Computed values

defect chalcopyrite HgGa$_2$Te$_4$ (I$\bar{4}$, no. 82); r2SCAN and r2SCAN+rVV10; highest linear electro-optical (Pockels) coefficient 7.95 pm/V; (n³r)_max 252 pm/V; highest n³r normalized by the relative permittivity in the field direction 18.2 pm/V
cesium zinc arsenide (CsZn4As3) (P4/mmm); DFT-r2SCAN (remark: without LO-TO splitting); ω$_{max}$(Γ) 231 cm-1
W$_3$MoSe$_6$S$_2$ (P3m1, no. 156), absolute temperature 600 K; r2SCAN+rVV10; median phonon mean free path for heat conduction 94 nm; median group speed of heat-conducting phonon modes 2.7 km s⁻¹; median phonon lifetime (heat-carrying modes) 28 ps
CdZnTeSe (I212121); DFT-r2SCAN; powder SHG coefficient 35.3 pm/V; maximum SHG coefficient d for parallel pump and harmonic polarizations 48.3 pm/V; Miller δ 0.149 pm/V
Mg3MoN4 (C2/m), electrons; r2SCAN + SOC; (PF/τ)_max (300 K, abs(S) ≥ 100 μV/K) 7.8 ×10¹⁰ W/(m K² s)
Ir$_3$Si (I4/mcm, no. 140); DFT-r2SCAN; single-axis rms displacement u$_{rms}$ (Ir, 0 K) 0.027 Å; single-axis rms displacement u$_{rms}$ (Si, 0 K) 0.048 Å
Cu$_3$MoS$_4$ (P$\bar{4}$3m, no. 215); DFT-r2SCAN; maximum phonon wavenumber 422 cm-1; average phonon frequency 200 cm-1; Θ$_D$ from the first moment of the phonon DOS 384 K; largest frequency gap in the phonon band structure 94 cm-1; zero-point energy (ZPE) 37.2 meV atom⁻¹; constant-volume specific heat (Cv, 298 K) 0.437 J g⁻¹ K⁻¹
LiRaYS$_3$ (Cmcm, no. 63), absolute temperature 300 K; DFT-r2SCAN; κ$_L$ along a 3.9 W/mK; lattice thermal conductivity along the b axis 2.0 W/mK; lattice thermal conductivity along [001] 2.7 W/mK
AuCl (I41/amd), electrons; HSE06 + SOC; (PF/τ)_max (600 K, abs(S) ≥ 100 μV/K) 5.3 ×10¹⁰ W/(m K² s)
NiPdGe (P4/nmm, no. 129); DFT-r2SCAN; linear thermal expansion coefficient α$_a$ at 300 K 12.1 ppm/°C; axial thermal expansivity (1/b)(db/dT) at 300 K 12.1 ppm/°C; linear thermal expansion coefficient along the c axis at 300 K 12.3 ppm/°C
SnSb$_2$Se$_5$ (P1, no. 1); r2SCAN+rVV10 and r2SCAN; frequency of the most intense IR-active phonon 175 cm-1; intensity of the strongest IR band 389 km/mol; combined IR intensity of all vibrational modes 1252 km/mol; highest polar LO phonon frequency 252 cm-1
hexagonal ZrO (P$\bar{6}$2m, no. 189); r2SCAN + SOC (remark: The undoped crystal's own electrons and holes change the coefficient by 10 μV/K or more up to 10²⁰ per cm³ at 300 K, up to 10²¹ at 600 K and up to 10²¹ at 900 K, and the second set's often at heavier doping and lower temperature too. Those values hang on the overlap, and on giving electrons and holes the same relaxation time. r2SCAN can close a real gap. HSE06 gives these bands no gap); number density of carriers of each sign without doping at 300 K 7.9e+19 cm^-3; number density of carriers of each sign without doping at 600 K 9.6e+19 cm^-3; number density of carriers of each sign without doping at 900 K 1.3e+20 cm^-3
YbZnPb (P6$_3$mc, no. 186), mobile electrons; r2SCAN + SOC (remark: The undoped crystal's own electrons and holes change the coefficient by 10 μV/K or more up to 10²¹ per cm³ at 300 K, up to 10²¹ at 600 K and up to 10²¹ at 900 K, and the second set's often at heavier doping and lower temperature too. Those values hang on the overlap, and on giving electrons and holes the same relaxation time. r2SCAN can close a real gap); highest power factor normalised by the relaxation time at 300 K 25 ×10¹⁰ W/(m K² s); highest power factor normalised by the relaxation time at 600 K 58 ×10¹⁰ W/(m K² s); highest power factor normalised by the relaxation time at 900 K 79 ×10¹⁰ W/(m K² s)
C$_{12}$H$_{10}$Li$_2$O$_6$ (C2/c, no. 15); r2SCAN+rVV10; vibrational Helmholtz free energy at 50 K 191 meV atom⁻¹; vibrational Helmholtz free energy at 100 K 190 meV atom⁻¹; vibrational Helmholtz free energy at 200 K 185 meV atom⁻¹; vibrational Helmholtz free energy at 298 K 176 meV atom⁻¹; vibrational Helmholtz free energy at 600 K 127 meV atom⁻¹; vibrational Helmholtz free energy at 1000 K 23 meV atom⁻¹
Sc$_3$As$_2$S (P$\bar{3}$m1, no. 164); DFT-r2SCAN; ω$_p$ 4.3 eV; rms Fermi velocity √⟨v_F²⟩ 0.69 ×10⁶ m/s; spin-summed density of states at the Fermi energy 0.29 per eV per atom; electron-phonon interaction constant λ$_{el}$-ph 0.25; transport e-ph coupling strength (λ$_{tr}$) 0.32; energy below which phonons contribute 50% of the transport coupling constant λ$_{tr}$ 26 meV
Y$_3$CrO$_6$ (R$\bar{3}$, no. 148); r2SCAN+U and HSE06; frequency of the most intense IR-active phonon 447 cm-1; intensity of the strongest IR band 1617 km/mol; combined IR intensity of all vibrational modes 8364 km/mol; highest polar LO phonon frequency 667 cm-1